Mobile holes (h⁺) in tetragonal Be2SnSiP4 in I-4 was studied in r2SCAN + SOC, where its Seebeck coefficient at 600 K and a carrier concentration of 1e+18 cm⁻³ equals 578 μV/K, its Seebeck coefficient at 600 K and a carrier concentration of 1e+19 cm⁻³ equals 382 μV/K, its Seebeck coefficient at 600 K and a carrier concentration of 1e+20 cm⁻³ equals 203 μV/K and its Seebeck coefficient at 600 K and a carrier concentration of 1e+21 cm⁻³ equals 85 μV/K. Electrons in AgScSnS4 in Imma was studied in r2SCAN + SOC (remark: The undoped crystal's own electrons and holes change the coefficient by 10 μV/K or more up to 10¹⁸ per cm³ at 600 K and up to 10¹⁹ at 900 K, and the second set's often at heavier doping and lower temperature too. Those values hang on the gap, and on giving electrons and holes the same relaxation time. r2SCAN usually makes a gap too narrow. HSE06 gives these bands a gap of 0.92 eV), where its Seebeck coefficient at 600 K and a carrier concentration of 1e+18 cm⁻³ equals -239 μV/K, its Seebeck coefficient at 600 K and a carrier concentration of 1e+19 cm⁻³ equals -210 μV/K and its Seebeck coefficient at 600 K and a carrier concentration of 1e+20 cm⁻³ equals -86 μV/K. Conduction electrons in monoclinic CuPSe4 in C2/c was studied in r2SCAN + SOC (remark: The undoped crystal's own electrons and holes change the coefficient by 10 μV/K or more up to 10¹⁸ per cm³ at 600 K and up to 10¹⁹ at 900 K, and the second set's often at heavier doping and lower temperature too. Those values hang on the gap, and on giving electrons and holes the same relaxation time. r2SCAN usually makes a gap too narrow. HSE06 gives these bands a gap of 1.24 eV), where its Seebeck coefficient at 600 K and a carrier concentration of 1e+18 cm⁻³ equals -607 μV/K, its Seebeck coefficient at 600 K and a carrier concentration of 1e+19 cm⁻³ equals -498 μV/K, its Seebeck coefficient at 600 K and a carrier concentration of 1e+20 cm⁻³ equals -302 μV/K and its Seebeck coefficient at 600 K and a carrier concentration of 1e+21 cm⁻³ equals -117 μV/K. Electrons in Li6TeO6 in R-3 was studied in HSE06 + SOC, where its Seebeck coefficient at 600 K and a carrier concentration of 1e+18 cm⁻³ equals -515 μV/K, its Seebeck coefficient at 600 K and a carrier concentration of 1e+19 cm⁻³ equals -319 μV/K and its Seebeck coefficient at 600 K and a carrier concentration of 1e+20 cm⁻³ equals -140 μV/K. Within HSE06 + SOC, conduction electrons in monoclinic YCd4O(BO3)3 in Cm is found to have a Seebeck coefficient at 600 K and a carrier concentration of 1e+18 cm⁻³ of -467 μV/K, a Seebeck coefficient at 600 K and a carrier concentration of 1e+19 cm⁻³ of -272 μV/K and a Seebeck coefficient at 600 K and a carrier concentration of 1e+20 cm⁻³ of -106 μV/K. Conduction electrons in rhombohedral BiAlO3 (bismuth aluminum oxide) in R3m was studied in r2SCAN + SOC, where its Seebeck coefficient at 600 K and a carrier concentration of 1e+18 cm⁻³ equals -563 μV/K, its Seebeck coefficient at 600 K and a carrier concentration of 1e+19 cm⁻³ equals -366 μV/K, its Seebeck coefficient at 600 K and a carrier concentration of 1e+20 cm⁻³ equals -178 μV/K and its Seebeck coefficient at 600 K and a carrier concentration of 1e+21 cm⁻³ equals -53 μV/K. Within r2SCAN + SOC, mobile holes (h⁺) in tetragonal In3AlSb4 (indium aluminum antimonide) in I-42m (remark: The undoped crystal's own electrons and holes change the coefficient by 10 μV/K or more up to 10¹⁸ per cm³ at 600 K and up to 10¹⁹ at 900 K, and the second set's often at heavier doping and lower temperature too. Those values, of which some even have their sign reversed, hang on the gap, and on giving electrons and holes the same relaxation time. r2SCAN usually makes a gap too narrow. HSE06 gives these bands a gap of 0.64 eV) is found to have a Seebeck coefficient at 600 K and a carrier concentration of 1e+18 cm⁻³ of 445 μV/K, a Seebeck coefficient at 600 K and a carrier concentration of 1e+19 cm⁻³ of 313 μV/K, a Seebeck coefficient at 600 K and a carrier concentration of 1e+20 cm⁻³ of 142 μV/K and a Seebeck coefficient at 600 K and a carrier concentration of 1e+21 cm⁻³ of 53 μV/K. Within HSE06 + SOC, mobile holes (h⁺) in trigonal Ba2H3Br in P-3m1 is found to have a Seebeck coefficient at 600 K and a carrier concentration of 1e+18 cm⁻³ of 552 μV/K, a Seebeck coefficient at 600 K and a carrier concentration of 1e+19 cm⁻³ of 354 μV/K, a Seebeck coefficient at 600 K and a carrier concentration of 1e+20 cm⁻³ of 159 μV/K and a Seebeck coefficient at 600 K and a carrier concentration of 1e+21 cm⁻³ of 25 μV/K. Within HSE06 + SOC, mobile holes (h⁺) in orthorhombic BaAl2Si2 (barium aluminum silicide) in Pnma is found to have a Seebeck coefficient at 600 K and a carrier concentration of 1e+18 cm⁻³ of -4 μV/K, a Seebeck coefficient at 600 K and a carrier concentration of 1e+19 cm⁻³ of 0 μV/K, a Seebeck coefficient at 600 K and a carrier concentration of 1e+20 cm⁻³ of 28 μV/K and a Seebeck coefficient at 600 K and a carrier concentration of 1e+21 cm⁻³ of 49 μV/K. Holes in SrC2O2N2 in R3c was studied in r2SCAN + SOC, where its Seebeck coefficient at 600 K and a carrier concentration of 1e+18 cm⁻³ equals 792 μV/K, its Seebeck coefficient at 600 K and a carrier concentration of 1e+19 cm⁻³ equals 594 μV/K, its Seebeck coefficient at 600 K and a carrier concentration of 1e+20 cm⁻³ equals 395 μV/K and its Seebeck coefficient at 600 K and a carrier concentration of 1e+21 cm⁻³ equals 189 μV/K. Mobile holes (h⁺) in rhombohedral Pb2ZrTiO6 (lead zirconium titanium oxide) in R3m was studied in HSE06 + SOC, where its Seebeck coefficient at 600 K and a carrier concentration of 1e+18 cm⁻³ equals 645 μV/K, its Seebeck coefficient at 600 K and a carrier concentration of 1e+19 cm⁻³ equals 447 μV/K, its Seebeck coefficient at 600 K and a carrier concentration of 1e+20 cm⁻³ equals 253 μV/K and its Seebeck coefficient at 600 K and a carrier concentration of 1e+21 cm⁻³ equals 89 μV/K. Within HSE06 + SOC, holes in Ba3SrSb2O9 in P-1 (remark: The holes are so heavy that they may hop rather than move in bands, which the calculation assumes) is found to have a Seebeck coefficient at 600 K and a carrier concentration of 1e+18 cm⁻³ of 783 μV/K, a Seebeck coefficient at 600 K and a carrier concentration of 1e+19 cm⁻³ of 585 μV/K, a Seebeck coefficient at 600 K and a carrier concentration of 1e+20 cm⁻³ of 387 μV/K and a Seebeck coefficient at 600 K and a carrier concentration of 1e+21 cm⁻³ of 190 μV/K.